ScRbSe2 [R-3m] by r²SCAN => bulk modulus 44 GPa